Computed values

transition-state theory on HSE06-D3(BJ)//r²SCAN+rVV10 run on amorphous Si3N4 surface with 4.3 NH2 nm⁻² and 4.3 NH nm⁻², tricarbonyl(trimethylenemethane)ruthenium adsorbed on a full inhibitor layer of octylphosphonic acid (bound by OctPO3H2 + NH2* → PC8H18O3* + NH3; 4.3 per nm²), less one molecule per cell,, supercell area of 1.16 nm² (remark: not checked against measurements; energies may be too low, as the slab itself rearranged; one patch of a glass that a learned potential made; the reference layer relaxed to a lower form; the slab has a lower form; with estimated vibrations) finished: molecular desorption activation energy from the local Arrhenius slope at 250 °C = 0.56 eV, log10 of the rate constant for non-dissociative desorption in s⁻¹ at 150 °C = 10.9, log10 of the rate constant for non-dissociative desorption in s⁻¹ at 250 °C = 12.2, log10 of the rate constant for non-dissociative desorption in s⁻¹ at 350 °C = 13.0
transition-state theory on r²SCAN+rVV10 run on bare Mo(110) slab, reaction MoF6 → MoF5* + F* at a full inhibitor layer of pyridine (bound by pyridine → C5H4N* + ½ H2; 4.6 per nm²), surface cell area 1.54 nm², p = 10 Pa (remark: not checked against measurements; each molecule is taken to wait as the bound ion; from a constrained structure, not a true saddle; the adsorbed precursor is ionized, so this holds only at about one per cell; the top may be a constrained point on the way into the layer; with estimated vibrations) finished: log10 of the first-order pre-exponential factor for reaction of the adsorbed species in s⁻¹ at 400 °C = 12.7, log10 of the rate constant from the adsorbed state in s⁻¹ at 400 °C = 3.0
r²SCAN+rVV10 run on bare W-terminated WC(0001), tricarbonyl(trimethylenemethane)ruthenium adsorbed, supercell area of 0.88 nm² (remark: the adsorbed molecule has a nearly broken bond) finished: d(C_ads–W_surf), shortest = 2.10 Å, d(O_ads–W_surf), shortest = 2.22 Å, percentage elongation of the most stretched Ru-C bond of the adsorbate = 69 %, sum of the Bader net atomic charges over the adsorbed molecule = -3.02 e
transition-state theory on r²SCAN+rVV10 run on amorphous Al2O3 with 7.2 OH per nm², reaction O-H* + GaCl3 → O-GaCl2* + HCl at a full inhibitor layer of aniline (bound by aniline + OH* → C6H6N* + H2O; 4.5 per nm²), less one molecule per cell,, 1.11 nm² cell, gas at 10 Pa (remark: not checked against measurements; one patch of a glass that a learned potential made; the slab has a lower form; with estimated vibrations) finished: 250 °C desorption rate constant of the gaseous product, as log10(k/s⁻¹) = 11.1, log10 of the reaction probability per surface collision at 250 °C = -1.7
transition-state theory on optB88-vdW//r²SCAN+rVV10 run on OH/H-terminated Si(100)-(2×1) (one of each per dimer, all OH on the same side of the dimer row), reaction O-[C3H9Si]* + HfCl4 → O-HfCl3* + [C3H9Si]Cl at a full inhibitor layer of (dimethylamino)trimethylsilane (bound by SiMe3(NMe2) + H* → SiC3H9* + C2H7N; 3.4 per nm²), surface cell area 1.18 nm², p = 10 Pa (remark: not checked against measurements; from a constrained structure, not a true saddle; with estimated vibrations) finished: Arrhenius activation energy of the reaction from the adsorbed state at 250 °C = 3.42 eV, log10 of the rate constant from the adsorbed state in s⁻¹ at 250 °C = -21.5, log10 of the reaction probability per surface collision at 250 °C = -34.9
r²SCAN+rVV10 run on bare W(110), tris(tert-butoxy)(hydroxy)silane adsorbed on a full inhibitor layer of aniline (bound by aniline → C6H6N* + ½ H2; 2.7 per nm²), less one molecule per cell,, 1.48 nm² cell (remark: not checked against measurements) finished: molecular adsorption energy, E(surface + molecule) − E(surface) − E(molecule) = -1.57 eV
transition-state theory on r²SCAN+rVV10 run on amorphous SiO2 with 4.1 OH/nm², reaction O-H* + Ir(MeCp)(chd) → O-Ir(MeCp)(chd·H)* (Ir(MeCp)(chd) = (1,3-cyclohexadiene)(methylcyclopentadienyl)iridium) at a full inhibitor layer of (dimethylamino)trimethylsilane (bound by SiMe3(NMe2) + H* → SiC3H9* + C2H7N; 2.8 per nm²), less one molecule per cell,, surface cell area 1.45 nm², p = 10 Pa (remark: not checked against measurements; one patch of a glass that a learned potential made; the slab has a lower form; with estimated vibrations) finished: log10 of the first-order pre-exponential factor for reaction of the adsorbed species in s⁻¹ at 250 °C = 12.7, log10 of the rate constant from the adsorbed state in s⁻¹ at 250 °C = -7.2
transition-state theory on rev-vdW-DF2//r²SCAN+rVV10 run on wurtzite CoO(0001) with 5.7 bridging OH per nm² (a model of cobalt's native oxide), reaction O-H* + HfCp(NMe2)3 → O-Hf(C5H5)(NMe2)2* + HNMe2 (HfCp(NMe2)3 = (cyclopentadienyl)tris(dimethylamido)hafnium), 1.40 nm² cell, gas at 10 Pa (remark: this method missed its lab check on sticking probabilities; an upper limit; no saddle was found; this method nearly closes the oxide's gap) finished: log10 of the reaction probability per surface collision at 250 °C = 0.0
ωB97M-V//r²SCAN+rVV10 run on amorphous HfO2 with 6.7 OH/nm², reaction [C6H6O3P]* + HfCl4 → Cl* + [C6H6O3P]HfCl3* at a full inhibitor layer of phenylphosphonic acid (bound by PhPO3H2 + OH* → PC6H5O3* + H* + H2O; 3.3 per nm²), supercell area of 1.19 nm² (remark: not checked against measurements; one patch of a glass that a learned potential made; the top may be a constrained point on the way into the layer; the top of the way in, as none of the reaction's own was located) finished: ETS − E(separated reactants) = -0.60 eV
rev-vdW-DF2//r²SCAN+rVV10 run on bare Ru(0001) slab, tetrakis(dimethylamido)hafnium adsorbed on a full inhibitor layer of butyl(dimethylamino)dimethylsilane (bound by SiMe2(nBu)(NMe2) → SiC8H20N* + ½ H2; 1.9 per nm²), less one molecule per cell,, supercell area of 1.57 nm² (remark: not checked against measurements; the inhibitors move aside, over an unknown barrier) finished: molecular adsorption energy, E(surface + molecule) − E(surface) − E(molecule) = -1.76 eV
r²SCAN+rVV10 run on hydroxylated hexagonal La2O3(0001), with 10.0 OH per nm², tetrakis(dimethylamido)hafnium adsorbed on a full inhibitor layer of aniline (bound by aniline + OH* → C6H6N* + H2O; 3.3 per nm²), less one molecule per cell,, 1.20 nm² cell (remark: the slab has a lower form; the surface has many forms, and lower ones may exist) finished: minimum adsorbate–surface H–H distance = 2.08 Å, elevation of the precursor's Hf above the highest non-hydrogen atom of the undisturbed layer = 1.8 Å, sum of the Bader net atomic charges over the adsorbed molecule = 0.00 e
r²SCAN+rVV10 run on clean TiN(100), reaction Mn(EtCp)2 → Mn(EtCp)* + EtCp* (Mn(EtCp)2 = bis(ethylcyclopentadienyl)manganese), supercell area of 1.16 nm² (remark: not checked against measurements; a structure isn't fully relaxed; the gas's spin state is unsure) finished: ΔE_rxn (separated reactants → adsorbed products) = -2.64 eV
RPBE//r²SCAN+rVV10 run on clean TiSi2(001) with the C54 structure, H2O adsorbed on a full inhibitor layer of butylphosphonic acid (bound by BuPO3H2 → PC4H10O3* + H*; 3.8 per nm²), supercell area of 1.57 nm² (remark: r2SCAN+rVV10 missed its lab check on layers' densities and losses; includes a rearrangement of the surface; the slab has a lower form) finished: molecular adsorption energy, E(surface + molecule) − E(surface) − E(molecule) = 0.20 eV
transition-state theory on rev-vdW-DF2//r²SCAN+rVV10 run on hydroxylated wz-ZnO(0001) slab with a bridging OH surface density of 5.6 nm⁻², reaction O-[C3H9Si]* + MoO2Cl2 → O-MoOCl2(O[C3H9Si])* at a full inhibitor layer of (dimethylamino)trimethylsilane (bound by SiMe3(NMe2) + H* → SiC3H9* + C2H7N; 2.8 per nm²), surface cell area 1.44 nm², p = 10 Pa (remark: not checked against measurements; from a constrained structure, not a true saddle; other bonds change too; the polar slab has an unscreened field; the top may be a constrained point on the way into the layer; with estimated vibrations) finished: Arrhenius activation energy of the reaction from the adsorbed state at 400 °C = 1.27 eV, log10 of the rate constant from the adsorbed state in s⁻¹ at 400 °C = 1.7, log10 kr (reverse reaction, kr in s⁻¹) at 400 °C = -3.3, log10 of the reaction probability per surface collision at 400 °C = -14.1
rev-vdW-DF2//r²SCAN+rVV10 run on bare Rh(111) slab, reaction Hf(NMe2)4 → Hf(NMe2)3* + NMe2* (Hf(NMe2)4 = tetrakis(dimethylamido)hafnium) at a full inhibitor layer of butanethiol (bound by BuSH → C4H9S* + ½ H2; 7.0 per nm²), supercell area of 0.99 nm² (remark: not checked against measurements; a structure isn't fully relaxed; a surface atom is drawn up, over an unknown barrier; its electronic state is in doubt; r2SCAN+rVV10's magnetism here may be an artefact; the top may be a constrained point on the way into the layer) finished: ETS − E(separated reactants) = 4.89 eV, ETS(inhibited) − ETS(uninhibited), each at its best site = 7.39 eV
rev-vdW-DF2//r²SCAN+rVV10 run on clean NiAl(110), reaction MoCl5 → MoCl4* + Cl* at a full inhibitor layer of butanethiol (bound by BuSH → C4H9S* + ½ H2; 6.5 per nm²), supercell area of 0.92 nm² (remark: not checked against measurements; a higher saddle may lie on the way; a surface atom is drawn up, over an unknown barrier; an unconfirmed saddle; the adsorbed precursor is ionized, so this holds only at about one per cell; the inhibitors move aside, over an unknown barrier) finished: barrier height measured from the adsorbed state = 1.94 eV
transition-state theory on r²SCAN+rVV10 run on hydroxylated monoclinic ZrO2(-111), with 4.5 bridging OH per nm², reaction Zr(NMe2)4 → Zr(NMe2)3* + NMe2* (Zr(NMe2)4 = tetrakis(dimethylamido)zirconium) at a full inhibitor layer of butanethiol (bound by BuSH + OH* → C4H9S* + H2O; 3.0 per nm²), less one molecule per cell,, 1.33 nm² cell, gas at 10 Pa (remark: not checked against measurements; a lower path may exist; from a constrained structure, not a true saddle; in the adsorbed product the ligand only bridges to the surface; the product can fall back, so it assumes a further step that takes 1 s; the rate leaves out the wait in a deeper state, so may be far too fast; the top may be a constrained point on the way into the layer; the top of the way in, as none of the reaction's own was located; with estimated vibrations) finished: log10 of the net rate per site in s⁻¹ at 150 °C, ignoring competing reactions = 0.5, log10 of the net rate per site in s⁻¹ at 250 °C, ignoring competing reactions = -2.7, log10 of the net rate per site in s⁻¹ at 350 °C, ignoring competing reactions = -5.7
transition-state theory on HSE06-D3(BJ)//r²SCAN+rVV10 run on amorphous MoO3 with 4.1 OH/nm² (model of the native oxide on Mo), reaction [C5H4N]H* + Ru(EtCp)2 → [C5H4N]Ru(EtCp)* + EtCpH (Ru(EtCp)2 = bis(ethylcyclopentadienyl)ruthenium) at a full inhibitor layer of pyridine (bound by pyridine → C5H4N* + H*; 2.0 per nm²), less one molecule per cell,, surface cell area 1.46 nm², p = 10 Pa (remark: not checked against measurements; a structure isn't fully relaxed; from a constrained structure, not a true saddle; one patch of a glass that a learned potential made; the separated products may be too high; with estimated vibrations) finished: log10 of the net rate per site in s⁻¹ at 150 °C, ignoring competing reactions = -32.3, log10 of the net rate per site in s⁻¹ at 250 °C, ignoring competing reactions = -26.3, log10 of the net rate per site in s⁻¹ at 350 °C, ignoring competing reactions = -22.3
RPBE//r²SCAN+rVV10 run on clean distorted cubic-phase TaN(100), reaction EtOH → OEt* + H* (by O-H scission, with the H going to the surface's N; EtOH = ethanol), supercell area of 1.54 nm² (remark: r2SCAN+rVV10 missed its lab check on barriers; a structure isn't fully relaxed; its electronic state is in doubt; the ideal slab's distortion is peculiar to this cell) finished: barrier height measured from the adsorbed state = 0.30 eV, ETS − E(separated reactants) = 0.00 eV
r²SCAN+rVV10 run on bare Cu(111), (benzene)(1,3-cyclohexadiene)ruthenium adsorbed, 0.88 nm² cell finished: molecular adsorption energy, E(surface + molecule) − E(surface) − E(molecule) = -0.95 eV
transition-state theory on rev-vdW-DF2//r²SCAN+rVV10 run on model ruthenium native oxide, disordered RuO2 on Ru(0001), OH density 3.8 per nm², reaction C2H3O2* → C2H3O* + O* at a full inhibitor layer of acetic acid (bound by AcOH + OH* → C2H3O2* + H2O; 3.8 per nm²), supercell area of 1.57 nm² (remark: r2SCAN+rVV10 missed its lab check on layers' densities and losses; a lower path may exist; faster ways of decomposing weren't searched; its electronic state is in doubt; one patch of a glass that a learned potential made; the loss may only thin the layer; the product can fall back, so it assumes a further step that takes 1 s; the products may lie far above their lowest places; with estimated vibrations) finished: log10 of the net rate per site in s⁻¹ at 150 °C, ignoring competing reactions = -16.9, log10 of the net rate per site in s⁻¹ at 250 °C, ignoring competing reactions = -13.6, log10 of the net rate per site in s⁻¹ at 350 °C, ignoring competing reactions = -11.4, log10 of the net rate per site in s⁻¹ at 450 °C, ignoring competing reactions = -9.8
transition-state theory on r²SCAN+rVV10 run on Si0.5Ge0.5(100)-2×1 surface with one hydrogen atom bonded to each end of every dimer, reaction Ge-H* + MoOCl4 → Ge-MoOCl3* + HCl, surface cell area 1.22 nm², p = 10 Pa (remark: this method missed its lab check on sticking probabilities; one random arrangement of the alloy; with estimated vibrations) finished: log10 kr (reverse reaction, kr in s⁻¹) at 250 °C = 6.1, log10 of the reaction probability per surface collision at 250 °C = -4.7
transition-state theory on r²SCAN+rVV10 run on amorphous TiO2 with 4.1 OH per nm², carrying the product of O-H* + Ru(acac)3 → O-Ru(acac)2* + Hacac, reaction Ru(acac)2* + H2 → RuH(acac)* + Hacac, surface cell area 1.46 nm², p = 10 Pa (remark: not checked against measurements; one patch of a glass that a learned potential made; the precursor's own reaction is doubtful; the saddle covers only part of the step) finished: Arrhenius activation energy of the reaction from the adsorbed state at 250 °C = 1.47 eV, log10 of the first-order pre-exponential factor for reaction of the adsorbed species in s⁻¹ at 250 °C = 12.4, log10 of the rate constant from the adsorbed state in s⁻¹ at 250 °C = -1.8, log10 kr (reverse reaction, kr in s⁻¹) at 250 °C = 9.2, log10 of the reaction probability per surface collision at 250 °C = -15.3
transition-state theory on rev-vdW-DF2//r²SCAN+rVV10 run on bare W2N(001) isostructural with tetragonal β-Mo2N, tricarbonyl(trimethylenemethane)ruthenium adsorbed, supercell area of 1.46 nm² (remark: not checked against measurements; its electronic state is in doubt; the adsorbed molecule has a nearly broken bond; the slab has a lower form) finished: molecular desorption activation energy from the local Arrhenius slope at 250 °C = 4.42 eV, log10 of the rate constant for non-dissociative desorption in s⁻¹ at 150 °C = -31.8, log10 of the rate constant for non-dissociative desorption in s⁻¹ at 250 °C = -21.7, log10 of the rate constant for non-dissociative desorption in s⁻¹ at 350 °C = -14.9, log10 of the rate constant for non-dissociative desorption in s⁻¹ at 450 °C = -10.0